{"compound": "cubic perovskite NiTlF3", "method": "sX-LDA", "remark": "not the ground state", "calculated band gap [eV]": 4.58}